First-principles data

amorphous SiO₂ with 4.1×10¹⁴ OH/cm², reaction O-H* + MoOCl4 → O-MoCl4(OH)*, 1.45 nm² slab cell, gas phase at 10 Pa | transition-state theory on r2SCAN+rVV10 (remark: this method missed its lab check on sticking probabilities; one patch of a glass that a learned potential made; the slab has a lower form; with estimated vibrations) | log₁₀ of the Arrhenius prefactor for the surface reaction starting from the adsorbed state, in s⁻¹, at 250 °C: 12.3 | log10[k(250 °C)/s⁻¹] for the adsorbed precursor state reacting: 5.8
pristine Ru(0001), reaction [C5H14NSi]* + HfI4 → I* + [C5H14NSi]HfI3* at a full inhibitor layer of (dimethylamino)trimethylsilane (bound by SiMe3(NMe2) → SiC5H14N* + ½ H2; 1.9 per nm²), 1.57 nm² slab cell, gas phase at 10 Pa | transition-state theory on r2SCAN+rVV10 (remark: not checked against measurements; an unconfirmed saddle; with estimated vibrations) | log₁₀ of the Arrhenius prefactor for the surface reaction starting from the adsorbed state, in s⁻¹, at 250 °C: 13.0 | log10[k(250 °C)/s⁻¹] for the adsorbed precursor state reacting: 8.6